DFT results

crystal & system & method & remark & result \\
\hline
InGaZnO4 (amorphous, low density, 4.75 g/cm³) & O atom (bonded to 2 Ga and 1 Zn; 3.15 Å from the defect) at interstitial H (charge +1; as a hydroxyl; nearest metals Ga at 2.4 Å, In at 2.7 Å, Ga at 3.3 Å, Zn at 3.5 Å and Ga at 3.7 Å) & HSE06 on r2SCAN geometries & such values missed their lab check; a learned potential made the glass & C_Q (e²qQ/h) of ¹⁷O 5.05 MHz \\
amorphous SiO2 with a surface OH concentration of 4.1 per nm² & reaction O-H* + (O)2AlMe* → (O)3Al* + CH4 (later ligand exchange; following O-H* + AlMe3 → O-AlMe2* + CH4 and then O-H* + O-AlMe2* → (O)2AlMe* + CH4; the grafted Al is bonded to two O and one OH of the surface), 1.45 nm² cell & RPBE//r2SCAN+rVV10 & not checked against measurements; one patch of a glass that a learned potential made & ΔE_rxn (separated products) -0.13 eV \\